Calculated properties

| crystal | space group | theory | frequency of the lowest Γ-point optical mode (negative values denote imaginary frequencies) [cm^-1] |
|---|---|---|---|
| lead hafnium titanium oxide (Pb$_{2}$HfTiO$_{6}$) | P4mm | DFT (r2SCAN) | 41.76 |
| LaCu2 | P6/mmm | revPBE+D3(BJ) | 138.0 |